In₂SnTe (I-42d), P_Sn, site fraction 1/8; DFT (PBEsol); unit cell dimension a: 6.622 angstrom; lattice parameter c: 12.94 angstrom; mean distance between the dopant and its 4 nearest neighbours: 2.613 angstrom; change in cell volume per atom: -1.639 %
TaNi₅ (F-43m); DFT (PBEsol); unit cell dimension a: 6.501 angstrom